{"compound": "NaCl-type cesium fluoride", "system": "structure from r2SCAN relaxation", "method": "HSE06", "remark": "on the structure from r²SCAN, of the electrons alone, at long wavelengths", "index of refraction (n)": 1.49, "birefringence Δn": 0.000, "experiment": "refractive index 1.48 (emission peak 390 nm)"}
{"compound": "double perovskite strontium yttrium tantalate", "method": "revPBE", "remark": "of the electrons alone, at long wavelengths", "index of refraction (n)": 2.08, "birefringence Δn": 0.0104}
{"compound": "orthorhombic calcium metatantalate (CaTa2O6)", "space_group": "Pnma", "method": "B3LYP", "remark": "of the electrons alone, at long wavelengths", "index of refraction (n)": 2.07, "birefringence Δn": 0.162}
{"compound": "columbite manganese niobate", "method": "PBE+U", "remark": "of the electrons alone, at long wavelengths", "index of refraction (n)": 2.32, "birefringence Δn": 0.143}
{"compound": "KDP-type ammonium dihydrogen arsenate", "method": "GGA-PBE", "remark": "of the electrons alone, at long wavelengths", "index of refraction (n)": 1.58, "birefringence Δn": 0.0920, "experiment": "refractive index 1.58 (single crystal, in the basal plane, approximate, visible)"}
{"compound": "trigonal F12 H24 N6 O12 S3 Sb4", "space_group": "P3", "method": "revPBE+D3", "remark": "of the electrons alone, at long wavelengths", "index of refraction (n)": 1.61, "birefringence Δn": 0.0186}
{"compound": "CdCl2-type nickel chloride", "method": "revPBE+D3", "remark": "D3 may have made this false; of the electrons alone, at long wavelengths", "index of refraction (n)": 2.29, "birefringence Δn": 0.385}
{"compound": "monoclinic bismuth iron molybdate", "method": "revPBE+D3", "remark": "D3 may have made this false; of the electrons alone, at long wavelengths", "index of refraction (n)": 2.50, "birefringence Δn": 0.174}
{"compound": "Li2TiGeO5", "space_group": "P4/nmm", "system": "on the r2SCAN structure", "method": "r²SCAN with independent particles and HSE06's gap, at 589 nm", "index of refraction (n)": 1.86, "birefringence Δn": 0.0843}
{"compound": "tetragonal Br2 Cu1 O2 Sr2", "space_group": "I4/mmm", "system": "r2SCAN-D4 optimized structure", "method": "HSE06", "remark": "on the structure from r²SCAN+D4, of the electrons alone, at long wavelengths", "index of refraction (n)": 1.98, "birefringence Δn": 0.131}
{"compound": "cubic strontium fluoride", "method": "BLYP", "remark": "of the electrons alone, at long wavelengths", "index of refraction (n)": 1.48, "birefringence Δn": 0.000, "experiment": "refractive index 1.442 (at 589 nm, 298 K)"}
{"compound": "orthorhombic Ba1 O5 Y2 Zn1", "space_group": "Pnma", "method": "GGA-PBEsol", "remark": "of the electrons alone, at long wavelengths", "index of refraction (n)": 2.15, "birefringence Δn": 0.0243}